| formula | space group | method | E_f [eV per atom] |
|---|---|---|---|
| iron iridium boride Fe₂IrB₂ | P4/mbm | r²SCAN | -0.17 |
| rubidium tin oxide Rb₂Sn₂O₃ | R3̄m | r²SCAN | -1.57 |
| MnSnS2 | Pnma | r²SCAN+rVV10 | -0.78 |
| Ba3YInSb4 | P212121 | r²SCAN | -1.12 |
| FeRuTcO6 | C2 | r²SCAN+U | -1.50 |
| calcium gallium tin nitride Ca₂GaSnN₃ | P2₁/c | r²SCAN | -0.73 |
| Cr₂CoNi₂Be₂₀Al₅ | I4̄m2 | r²SCAN | -0.24 |
| tantalum cobalt boride TaCoB₂ | Pnma | r²SCAN | -0.61 |
| Sr4Mn2NCl9 | P-421m | r²SCAN+U+rVV10 | -2.32 |
| ScTiPt₂ intermetallic | P4/mmm | r²SCAN | -1.06 |
| lithium neodymium copper oxide LiNdCu₂O₄ | P4/mmm | r²SCAN | -1.83 |
| W₂SiO₆ | Fddd | r²SCAN | -2.18 |